Sc-doped layered hexagonal GaN (33.3% of cation sites, layers held flat), fully relaxed Ga32Sc16N48 supercell, one special quasi-random structure; r2SCAN+rVV10; average Bader charge per Ga atom 1.68 e; average Bader charge per Sc atom 1.90 e; average Bader charge per N atom -1.75 e